Computed values

At the WC level, KCNTe (space group Pbcm) shows a mean electron effective mass of 0.83 electron masses. According to PBEsol, K3Na3Au6As4 (space group Cm) has a formation energy of -0.38 eV per atom. According to PBEsol, InGa2N3 (space group P3m1) (+1% biaxial strain in the (0001) plane) has a lattice constant a of 3.325 Å, a lattice constant c of 16.12 Å, a density of 6.377 g/cm³, a mean distance to the nearest neighbour of 1.976 Å, a shortest distance from Ga to its first shell of neighbours of 1.928 Å and a longest distance from Ga to its first shell of neighbours of 2.009 Å. According to r²SCAN+rVV10, ordered Hf0.75Ti0.25O2 (space group P-4m2) has a formation energy of -3.75 eV per atom. At the PBE level, Pd12ZnAl3 (space group P4/mmm) (constrained to the Ni12ZnAl3 lattice) shows a mean distance to the nearest neighbour of 2.518 Å and a mean distance from the Pd site to its 12 nearest neighbours of 2.524 Å. In the lab, unstrained SiC (phase not stated) shows an electron mass of 0.6 m_e (mean value). According to GFN1-xTB (tight binding), 19H-SiC (biaxial ε∥ = +0.75%, (11-20) plane) (remark: doubtful) has a mean electron effective mass of 0.63 electron masses. According to SevenNet-l3i5 (machine-learned potential), B1 YAs (constrained to the YP lattice) has a bulk modulus of 107 GPa. According to GFN1-xTB (tight binding), In2PAs (space group P-4m2) (-3% biaxial strain in the (001) plane) has an energy relative to the unstrained cell of 10.03 meV/atom and a mean in-plane stress, positive in tension of -1.994 GPa. At the PBEsol+D3 level, Sb2O3 (space group Fdd2) (remark: doubtful: it relaxed to a cell whose proportions differ from the given one's by over 8%) shows a hole mass (harmonic mean over directions) of 1.521 m_e. According to revTPSS, Nb3MoRu5Co3 (space group Pmm2) (-1% uniaxial strain along [001]) has a volume of 13.8 Å³ per atom. According to PBEsol, Mn3CoB4 (space group Pm) has a formation energy of -0.51 eV per atom. According to HSE06, ordered In0.6Ga0.4P0.2As0.8 (space group Imm2) (+6.75% shear deformation between [001] and [010]) has a calculated band gap of 0.35 eV. In the lab, unstrained AuSn (B8_1, P63/mmc) shows a band gap of 0 eV (a metal, no gap). At the LAK level, δ-AuSn (space group P63/mmc) (-1% uniaxial strain along [11-20]) shows a calculated band gap of 0.00 eV. At the HSE06@PBE level, Li2MgSi2O6 (space group R-3) (at a pressure of 6 GPa) shows a calculated band gap of 8.23 eV. At the PBE level, ordered Hf0.5Zr0.25Ti0.25S2 (space group P2/m) (biaxial ε∥ = -1%, (001) plane) shows a hole mass (harmonic mean over directions) of 0.561 m_e. According to LDA, ordered InTe0.5Se0.5 (space group P63mc) (remark: doubtful: the gap is so narrow that the bands may be crossed or inverted) has a calculated band gap of 0.04 eV. At the HSE06 level, CdZrCSe (space group P3m1) (under uniaxial strain of +1% in the [0001] direction) shows a calculated band gap of 1.54 eV. At the WC level, NbSi (space group Cmmm) shows a lowest optical phonon at the zone centre (negative if imaginary) of -87.40 cm⁻¹. At the PBE level, AlSn (space group P-6m2) (-4.5% [0001] uniaxial strain, lateral dimensions fixed) shows a lowest optical phonon at the zone centre (negative if imaginary) of 127.6 cm⁻¹. At the HSE06@PBE level, an atomically thin sheet of Bi3SbTe6 (uniaxial strain of -2.4% parallel to the shortest primitive vector) shows a calculated smallest direct gap of 1.560 eV. At the PBE level, an atomically thin sheet of SnO2 (+2% in-plane uniaxial strain perpendicular to the shortest lattice vector) shows a calculated band gap of 2.46 eV. According to PBEsol, NaAsNBr (space group R3m) has a hole mass (harmonic mean over directions) of 0.603 m_e. At the PBEsol level, FeIr2Ni (space group P-6m2) (constrained to the FeCo2Ni lattice) shows a mean Fermi velocity of 3.612 10⁵ m/s, a Drude plasma energy (mean over directions) of 7.301 eV, a Drude plasma energy (in the basal plane) of 7.640 eV, a Drude plasma energy (along c) of 6.569 eV, a resistivity times mean free path, ρλ (mean over directions) of 4.726 10⁻¹⁶ Ω m² and a resistivity times mean free path, ρλ (in the basal plane) of 4.655 10⁻¹⁶ Ω m². At the MACE-MPA-0 (machine-learned potential) level, CoNiGeSi (space group Pmc21) (under uniaxial strain of -4.5% in the [100] direction) shows a volume of 12.5 Å³ per atom.